Compound, Symmetry, Theory, Result
CsRb2MnBr5, I4/mcm, r²SCAN+U+rVV10, nearest neighbours (Mn–Br) 2.49 Å; nearest neighbours (Rb–Br) 3.37 Å; nearest neighbours (Cs–Br) 3.80 Å
CaMn4O8, R-3m, r²SCAN+U, nearest neighbours (Mn–O) 1.91 Å; nearest neighbours (Ca–O) 2.36 Å
C9H7FO, P-1, r²SCAN+rVV10, nearest neighbours (C–H) 1.08 Å; nearest neighbours (C–O) 1.22 Å; nearest neighbours (C–F) 1.35 Å; nearest neighbours (C–C) 1.38 Å
Ti4TaIr, C2/m, r2SCAN, nearest neighbours (Ti–Ir) 2.64 Å; nearest neighbours (Ti–Ta) 2.78 Å
Ti2Rh3In2, R-3m, r2SCAN, nearest neighbours (Ti–Rh) 2.53 Å; nearest neighbours (Rh–In) 2.78 Å
CdInNpBr6, P-31c, r²SCAN+U, nearest neighbours (Cd–Br) 2.79 Å; nearest neighbours (Np–Br) 2.92 Å; nearest neighbours (In–Br) 3.30 Å
MgCu6Al2, C2/c, r2SCAN, nearest neighbours (Cu–Cu) 2.45 Å; nearest neighbours (Cu–Al) 2.48 Å; nearest neighbours (Mg–Cu) 2.61 Å
Rb3LiPtO4, C2/c, r2SCAN, nearest neighbours (Pt–O) 1.89 Å; nearest neighbours (Li–O) 1.91 Å; nearest neighbours (Rb–O) 2.75 Å